First-principles data

We ran RPBE on rescaled PBEsol geometries on a kink in a densely packed, square-faceted step of type A on the (111) facet of cubic Cu [Fm-3m] (non-reconstructed (9 7 13) vicinal model, 6.3 Å between kinks, 8.5 Å terraces) (remark: the same calculation in r2SCAN+rVV10 missed its lab check) and found that its mean thermal kink spacing x_0 (independent-kink estimate, 25 °C) is 11 nm.